Calculated properties

formula	space group	case	theory	result
K6Bi2O	#38	(113) face	r²SCAN+rVV10	specific surface energy 0.32 J/m²
MgCu4Sn-type LaMgNi4	-	-	r²SCAN	compression modulus 118 GPa
Pt8GaAlGe6	#6	(011) face, slab: large	RPBE	Ead of O using RPBE 0.64 eV; energy of adsorption of CO (GGA-RPBE) -0.66 eV; RPBE adsorption energy of O relative to that of CO 1.30 eV
Sc3Hf2B4N3	P63mc	(10-16) surface	GGA-PBEsol	specific surface energy 2.82 J/m²
PbLaS	#59	(110) face	r²SCAN+rVV10	work function φ 3.19 eV
Li4CdGe2TeSe6	Cc	-	r²SCAN	heat of formation -0.86 eV/atom
CsLa3Ni8Ge8	#13	-	r²SCAN	average volume per atom 19.1 Å³ per atom
FrLiAl4Sb2Te4	#119	-	r²SCAN+D4	G 19 GPa; elastic modulus 49 GPa
Ba3Ti3O6(BO3)2	#157	-	r²SCAN	computed minimum direct energy gap 3.37 eV
BaIn2Al2	#139	(001) face	r²SCAN+rVV10	work function φ 2.83 eV
Mn2Rh2Sb	#115	-	r²SCAN	average volume per atom 15.3 Å³ per atom
β-SeO2	-	-	G0W0 from r²SCAN (with r²SCAN's spin-orbit coupling added)	computed G0W0+SOC direct band gap 6.15 eV; computed G₀W₀+SOC gap difference Eg(direct) − Eg(fundamental) 0.24 eV
Ca3Zn2As2Se2	#166	-	r²SCAN+rVV10	ρ 4.52 g/cm3; energy above the convex hull of competing phases 2 meV per atom; energy of cohesion 3.88 eV/atom
ordered Cu2Se0.375S0.625	#1	-	r²SCAN	heat of formation -0.16 eV/atom
Th3AsN3	#136	-	r²SCANh	computed band gap 1.77 eV
MgCuZn	Imma	(001) surface	r²SCAN	specific surface energy 1.41 J/m²
Ti6O	#163	-	r²SCAN	G 30 GPa; elastic modulus 84 GPa
BaTa18Mo16As4	#123	-	r²SCAN+rVV10	heat of formation -0.31 eV/atom
CsTi3O6	#71	-	r²SCAN	compression modulus 77 GPa
CsSnP	P63mc	(21-30) surface	r²SCAN	specific surface energy 0.35 J/m²
LiGaGe3P4	#11	-	HSE	computed minimum direct energy gap 0.71 eV
Cr4ZrN5	#194	-	r²SCAN	net spin moment 0.00 μB per atom
AlRhF6	Imma	-	r²SCAN	net spin moment 0.00 μB per atom
NaBiS2	#92	-	r²SCANh	heat of formation -0.86 eV/atom